Q: What does r2SCAN+rVV10 give for NaAlS2 (P3m1, No. 156)?
A: The formation energy is -1.16 eV per atom.

Task: estimate the r2SCAN+rVV10 result for TlPb2Cl7 (C2/m, No. 12).
Answer: atomic volume 27.1 A^3/atom

Q: What does r²SCAN give for HoNi2P2 (I4/mmm, No. 139)?
A: The formation energy is -1.09 eV per atom.

Q: What does r2SCAN give for GeSi alloy (Si fraction: 50%, dopant: Ga, doping level: 10^20/cm³, growth temperature: 700 °C) (remark: an upper limit)?
A: The base-10 logarithm of the compensating charge per cubic centimeter is 12.

Q: What does r2SCAN+rVV10 give for the (01-12) surface plane of InSnF3 (R-3, No. 148) (against: Si)?
A: The ionisation energy I at the semilocal level is 5.43 eV and the depth of the conduction band minimum below the vacuum level in semilocal DFT is 2.71 eV.

Task: estimate the r²SCAN result for the (111) surface of AcRu2B2 (Fddd).
Answer: work function Φ 2.64 eV

Q: What does r2SCAN+rVV10 give for LiCuO2 (Cmme, No. 67)?
A: The atomic volume is 9.5 A^3/atom.

Task: estimate the r²SCAN result for BaCu2Te2 (Pnma).
Answer: atomic volume 25.9 A^3/atom

Q: What does r2SCAN+rVV10 give for the (111) surface plane of KRaAs (F-43m, No. 216) (remark: may be polar)?
A: The E_surf is 0.39 J m-2.

Task: estimate the r²SCAN result for Na2ZrO3 (C2/m).
Answer: self-trapping energy for holes 0.87 eV and single-particle level of the hole polaron measured from the VBM 2.49 eV

Task: estimate the PET-MAD, by classical dynamics at 300 K result for Na3YIBr5 (Fdd2, No. 43) (temperature: 1200).
Answer: α_L(300 K) from MD with a universal MLIP 48.5 ppm/°C

Q: What does HSE06+D3 give for Pb4Sc16O19F18 (C2, No. 5)?
A: The atomic volume is 12.2 A^3/atom.